Calculated properties

Ti3GeO8 (space group Pmmm), on the lattice of Sn3GeO8 | r2SCAN meta-GGA | mean distance to the nearest neighbour 2.010 Å | mean distance from the Ti site to its 6 nearest neighbours 2.029 Å
Y₅SbP₄ (space group Immm), +2.25% [010]/[001] shear strain | r2SCAN meta-GGA | mean distance to the nearest neighbour 2.843 Å | shortest distance from P to its first shell of neighbours 2.803 Å | longest distance from P to its first shell of neighbours 2.925 Å
CeAg2Cd (space group Fm-3m), on the lattice of CeAg2In | GGA-PBEsol | mean distance to the nearest neighbour 3.030 Å | mean distance from the Cd site to its 8 nearest neighbours 3.030 Å
La6MnZnN2 (space group I4/mmm), +2.4% biaxial strain in the (110) plane, other dimensions held | GGA-PBEsol | mean distance to the nearest neighbour 2.619 Å | shortest distance from Zn to its first shell of neighbours 3.227 Å | longest distance from Zn to its first shell of neighbours 3.227 Å
Ag₄ZrTe₃S (space group Cm), at the lattice parameters of Ag₄TiTe₃S | HSE06 hybrid DFT | mean distance to the nearest neighbour 2.605 Å | mean distance from the Zr site to its first shell of neighbours 2.411 Å
HfZr₃C₄ (space group Pm3̄m), at the lattice parameters of HfNb₃C₄ | r2SCAN meta-GGA | mean distance to the nearest neighbour 2.258 Å | mean distance from the Zr site to its 6 nearest neighbours 2.258 Å
YAgAu₂ (space group P4/mmm), at the lattice parameters of YRhAu₂ | r2SCAN meta-GGA | mean distance to the nearest neighbour 2.882 Å | mean distance from the Ag site to its 12 nearest neighbours 2.950 Å
chalcostibite CuSbS₂, ε = +3% along [100], all other strain components zero | r2SCAN meta-GGA | mean distance to the nearest neighbour 2.342 Å | shortest distance from Cu to its first shell of neighbours 2.300 Å | longest distance from Cu to its first shell of neighbours 2.319 Å
Rb₂GeF₄Br₂ (space group I4/mmm), +2.25% (100) biaxial strain, out-of-plane dimension fixed | r2SCAN meta-GGA | mean distance to the nearest neighbour 2.197 Å | shortest distance from Rb to its first shell of neighbours 2.888 Å | longest distance from Rb to its first shell of neighbours 2.908 Å
ZrNi5As (space group P4/mmm), on the lattice of ZrPd5As | r2SCAN meta-GGA | mean distance to the nearest neighbour 2.628 Å | mean distance from the Ni site to its first shell of neighbours 2.810 Å
NOF (space group P2₁2₁2₁), under an applied pressure of 4.5 GPa | rVV10 (remark: doubtful: the cells may differ in a second way, such as a distortion that only some of them made, so their differences needn't come from the stated change) | mean distance to the nearest neighbour 1.400 Å | shortest distance from F to its first shell of neighbours 1.989 Å | longest distance from F to its first shell of neighbours 1.989 Å
In₂PBi (space group I4̄2d), at the lattice parameters of In₂AsBi | r2SCAN meta-GGA | mean distance to the nearest neighbour 2.712 Å | mean distance from the P site to its 4 nearest neighbours 2.633 Å
YScN2 (space group Pmmn), +1.5% biaxial strain in the (001) plane, other dimensions held | r2SCAN meta-GGA | mean distance to the nearest neighbour 2.328 Å | shortest distance from Sc to its first shell of neighbours 2.287 Å | longest distance from Sc to its first shell of neighbours 2.404 Å
Mg3Zn2S3Se2 (space group R3m), on the lattice of Cd3Zn2S3Se2 | r2SCAN meta-GGA | mean distance to the nearest neighbour 2.455 Å | mean distance from the Mg site to its 4 nearest neighbours 2.527 Å
MnPd₂Pb (space group Fm3̄m), +2.4% (001) biaxial strain, out-of-plane dimension fixed | r2SCAN meta-GGA | mean distance to the nearest neighbour 2.865 Å | shortest distance from Pd to its first shell of neighbours 2.865 Å | longest distance from Pd to its first shell of neighbours 2.865 Å
La2SnN (space group R-3m), on the lattice of Y2SnN | r2SCAN meta-GGA | mean distance to the nearest neighbour 2.652 Å | mean distance from the La site to its 3 nearest neighbours 2.483 Å